Simulation summary

LaMg5Sb9Se9S11 (Cm) was studied in r2SCAN with the gap of HSE06, with independent particles, where its highest principal refractive index n_max (1310 nm) equals 2.97. Hf2CO2 (P-3m1, #164) (carriers: both) was studied in a thermal average over PBEsol's bands (fitted to HSE06's, with spin-orbit coupling), where its conductivity effective mass of holes from the HSE06 band structure equals 0.671 m_0. Within r²SCAN, BaHo2NiO5 (Immm, #71) (remark: 4f levels left out) is found to have a computed band gap E_g of 2.2 eV. Within r²SCAN, NaGeB6 (Cmcm, #63) is found to have a magnetic moment of 0.0 μB/atom. Within Boltzmann equation in r2SCAN+rVV10, MnHfSi2Se6 (R3) (temperature: 300) is found to have an average frequency-normalised phonon broadening at 300 K from r2SCAN including dispersion interactions of 1.6 % and a wave-like tunneling fraction of the lattice thermal conductivity at 300 K from the Boltzmann transport equation with r2SCAN of 2.93 %. Within r²SCAN, TiAl2B6 (P6/mmm, #191) is found to have a formation energy per atom of -0.4 eV/atom. Within r²SCAN, the (221) facet of YMgB4 (Cmmm, #65) is found to have a workfunction of 3.6 eV. Within r²SCAN, the (110) facet of SrGe2 (I4_1/amd, #141) is found to have a surface energy of 0.6 J/m^2. Within r2SCAN+rVV10, KSc2Te3 (P-3m1, #164) is found to have a cell volume per atom of 29 A^3/atom. Within r²SCAN, LiCa2Al (Fm-3m, #225) is found to have a cell volume per atom of 28 A^3/atom. ZnGaGeN3 (C222, #21) was studied in r²SCAN, where its modulus of rigidity (G) equals 107 GPa and its elastic modulus equals 270 GPa. Within r²SCAN, Ti3Nb2CN4 (C2/m, #12) is found to have a formation energy per atom of -1.5 eV/atom.